First-principles data

1. C4H4Li2O6 (C2221): HSE06 calculated band gap 6.24 eV
2. orthorhombic Cd(SH)Cl (Pmn2_1, #31): HSE06 calculated band gap 2.91 eV
3. orthorhombic Ti2Ni3Pd3 (Pmmm, #47): r²SCAN calculated band gap 0.00 eV
4. Cs2ScPaTe4 (P2/m): HSE06 calculated band gap 0.00 eV
5. monoclinic Cs2Bi2SnS6 (C2/m, #12): HSE06 calculated band gap 2.03 eV
6. monoclinic (C3H5ON2)(NO3) (Cc, #9): HSE06 calculated band gap 5.23 eV
7. trigonal Zn3MnS4 (P3m1, #156): HSE06 calculated band gap 3.40 eV
8. MnTiO3-I: HSE06 calculated band gap 3.58 eV